We ran r²SCAN + Boltzmann transport with a constant mean free path on Sc2Pt in Pnma (r2SCAN structure, axes b < a < c) (remark: this method missed its lab check; the bands' parts of the mean Hall coefficient nearly cancel, so unequal scattering could change even its sign; so anisotropic that a polycrystal's value can lie far from the mean) and found that its Hall carrier density at 295 K from the absolute value of the average Hall coefficient is 13.6 ×10²² cm⁻³ and its μ_H/λ at 295 K (mean free path λ in nm) is 0.216 cm2/V·s. When N on Se's site beside a vacancy of Se across the layer in free-standing monolayer 2H-MoSe2 is calculated with HSE06 hybrid DFT (remark: not checked against measurements), the binding energy (neutral pair from neutral constituents, energy cost of separating the pair) is 1.20 eV.